{"formula": "BiSbI6", "sg": "R3", "xc": "PBE+D3(BJ)", "formation enthalpy [eV atom⁻¹]": -0.74}
{"formula": "TaWTi2N4", "sg": "P3m1", "xc": "LDA", "N(E) within ~0.4 eV of EF [states/eV per atom]": 0.404}
{"formula": "In3Ga2P3As2", "sg": "Cm", "case": "neutral Ga on the In site (next to 1 As and 3 P), 30-atom cell, chemical potentials of the pure elements", "xc": "PET-OMAD-S+D3(BJ) (machine-learned potential)", "E_f [eV]": -0.32}
{"formula": "C14 HfAl2", "case": "Zr replacing Hf, site fraction 1/12", "xc": "r²SCAN", "N(E) within ~0.4 eV of EF [states/eV per atom]": 0.320}
{"formula": "ScInGaN3", "sg": "P3m1", "case": "Zn replacing Ga, site fraction 1/4", "xc": "SevenNet-0 (machine-learned potential)", "substitutional energy [eV]": 0.42}
{"formula": "TiSnS3Te", "sg": "P3m1", "case": "neutral Ti vacancy, simulation box of 24 atoms", "xc": "optB88-vdW", "N(E) within ~0.4 eV of EF [states/eV per atom]": 0.192}
{"formula": "Ru3Ga", "sg": "P63/mmc", "case": "(0001) slab, 4.3 Å slab", "xc": "LDA (VWN)", "remark": "doubtful: it includes the strain energy of another functional's geometry", "surface energy σ [J/m2]": 2.10}
{"formula": "cubic mercury telluride", "sg": "F-43m", "case": "(110) slab, 13.8 Å slab", "xc": "LDA", "CBM depth below vacuum [eV]": 4.78, "observed": "HgTe (F-43m): electron affinity 5.5 eV"}
{"formula": "CoNiAl2", "sg": "P4/mmm", "case": "(110) slab, 10.2 Å slab", "xc": "r²SCAN", "remark": "doubtful", "work function Φ [eV]": 4.83}
{"formula": "CuSbPCl", "sg": "P3m1", "case": "freestanding sheet, 1-layer", "xc": "PBEsol+D3", "remark": "doubtful: it includes the strain energy of another functional's geometry", "formation enthalpy [eV atom⁻¹]": -0.07}
{"formula": "K2Au3", "sg": "Immm", "case": "(100) slab, 4.8 Å slab", "xc": "GGA-PBE", "remark": "doubtful: it includes the strain energy of another functional's geometry", "surface energy σ [J/m2]": 0.34}
{"formula": "Sn2GeTe6", "case": "freestanding sheet", "xc": "GGA-PBE", "formation enthalpy [eV atom⁻¹]": -0.01}
{"formula": "TiTaMo2", "sg": "Imm2", "case": "(010) slab, 6.7 Å slab", "xc": "PET-OMAD-S (machine-learned potential)", "surface energy σ [J/m2]": 2.66}
{"formula": "Hg3SSeTe", "sg": "P3m1", "case": "(11-20) surface, 6.7 Å film", "xc": "GGA-PBE", "ionization potential (IP) [eV]": 5.32}
{"formula": "Fe2CoNi", "sg": "P4/mmm", "case": "(110) slab, 8.1 Å slab", "xc": "GGA-PBEsol", "work function Φ [eV]": 4.88}
{"formula": "B1 rubidium bromide", "case": "neutral H at an interstitial site, simulation box of 32 atoms", "xc": "GGA-PBEsol", "remark": "doubtful", "largest atomic spin magnetic moment [μ_B]": 0.221}